4H-SiC [P6$_{3}$mc, No. 186], Sc$_{\mathrm{Si}}$, 1×10²⁰ cm⁻³ defects of charge -1 on quasi-cubic Si sites of the 4H lattice, mean over crystal directions, ignoring scattering by free carriers
functional: PBEsol (partly with r2SCAN force constants) + T-matrix and Boltzmann transport
remark: the same calculation in r2SCAN missed its lab check on dopants that give free carriers; the defect's scattering is probably a little low; from a small supercell, whose images affect the defect strongly
reduction of the lattice thermal conductivity at 300 K: 53 %
added thermal resistivity at 300 K: 2.6 m K/kW

ZnInGaO4 [R3m], As on Ga's site, ordered model, charge +2, no free-carrier scattering, 1e20 defects/cm³, averaged over directions
functional: PBEsol (partly with r2SCAN force constants) + T-matrix and Boltzmann transport
remark: the same calculation in r2SCAN missed its lab check on dopants that give free carriers; the defect's scattering is probably a little low; the real, disordered material conducts heat much less well; probably a little high, from the phonon mesh
reduction of the lattice thermal conductivity at 300 K: 9.6 %
added thermal resistivity at 300 K: 4.6 m K/kW